With DFT (r2SCAN), we obtain for Sc3TeSe (P21/m, No. 11) a density ρ of 4.78 g/cm3, an E_hull (compound itself excluded from the hull) of 79 meV atom⁻¹, an E_coh per atom of 4.58 eV/atom and an electronic density of states at the Fermi level N(E_F) of 0.45 per eV per atom.
Calculations on Ag2BeSiSe4 (I-4, No. 82) with DFT (r2SCAN) yield a density ρ of 5.29 g/cm3, an E_hull (compound itself excluded from the hull) of 15 meV atom⁻¹ and an E_coh per atom of 3.52 eV/atom.
Calculations on ZrHgCd2 (P4/mmm) with DFT (r2SCAN) yield a density ρ of 10.17 g/cm3, an E_hull (compound itself excluded from the hull) of -6 meV atom⁻¹, an E_coh per atom of 2.23 eV/atom and an electronic density of states at the Fermi level N(E_F) of 0.74 per eV per atom.
With r²SCAN+rVV10, we obtain for ordered In0.75Ga0.25S (P21/m, No. 11) a density ρ of 4.89 g/cm3, an E_hull (compound itself excluded from the hull) of 24 meV atom⁻¹ and an E_coh per atom of 3.61 eV/atom.
Calculations on Sc2SbSe (R-3m) with DFT (r2SCAN) yield a density ρ of 5.28 g/cm3, an E_hull (compound itself excluded from the hull) of 38 meV atom⁻¹, an E_coh per atom of 4.74 eV/atom and an electronic density of states at the Fermi level N(E_F) of 0.49 per eV per atom.
Calculations on Rb20Ge5O4 (I222) with DFT (r2SCAN) yield a density ρ of 2.01 g/cm3, an E_hull (compound itself excluded from the hull) of 46 meV atom⁻¹, an E_coh per atom of 2.15 eV/atom and an electronic density of states at the Fermi level N(E_F) of 0.37 per eV per atom.
With DFT (r2SCAN), we obtain for Ca3LaSi8 (P-3m1) a density ρ of 3.14 g/cm3, an E_hull (compound itself excluded from the hull) of 43 meV atom⁻¹, an E_coh per atom of 4.42 eV/atom and an electronic density of states at the Fermi level N(E_F) of 0.26 per eV per atom.
With DFT (r2SCAN), we obtain for NdSb5O12 (R-3m, No. 166) a density ρ of 6.26 g/cm3 and an E_hull (compound itself excluded from the hull) of -7 meV atom⁻¹.
With DFT (r2SCAN), we obtain for Li5Sr2Mg2O2F9 (Cmcm) a density ρ of 3.54 g/cm3, an E_hull (compound itself excluded from the hull) of 36 meV atom⁻¹ and an E_coh per atom of 4.84 eV/atom.
Calculations on Cu3GeTa2NbO11 (C2/c) with DFT (r2SCAN) yield a density ρ of 7.41 g/cm3, an E_hull (compound itself excluded from the hull) of 39 meV atom⁻¹ and an E_coh per atom of 6.00 eV/atom.
Calculations on KIn4(PF6)4Br (I4) with r²SCAN+rVV10 yield a density ρ of 3.64 g/cm3, an E_hull (compound itself excluded from the hull) of 68 meV atom⁻¹ and an E_coh per atom of 4.04 eV/atom.
With vdW-DF-cx, we obtain for HfNb2Te9 (P21/m, No. 11) a density ρ of 7.76 g/cm3, an E_hull (compound itself excluded from the hull) of 38 meV atom⁻¹ and an electronic density of states at the Fermi level N(E_F) of 0.34 per eV per atom.
With r²SCAN+rVV10, we obtain for TlSb3S5 (P21/c, No. 14) a density ρ of 5.22 g/cm3, an E_hull (compound itself excluded from the hull) of -2 meV atom⁻¹ and an E_coh per atom of 3.27 eV/atom.
Calculations on WMoSi (P-62m, No. 189) with DFT (r2SCAN) yield a density ρ of 11.68 g/cm3, an E_hull (compound itself excluded from the hull) of 143 meV atom⁻¹, an E_coh per atom of 6.23 eV/atom and an electronic density of states at the Fermi level N(E_F) of 0.39 per eV per atom.
With DFT (r2SCAN), we obtain for RhNbO4 (I41md, No. 109) a density ρ of 6.41 g/cm3, an E_hull (compound itself excluded from the hull) of 12 meV atom⁻¹ and an E_coh per atom of 5.92 eV/atom.
Calculations on KAg (Pm-3m, No. 221) with DFT (r2SCAN) yield a density ρ of 3.69 g/cm3, an E_coh per atom of 1.72 eV/atom and an electronic density of states at the Fermi level N(E_F) of 0.16 per eV per atom.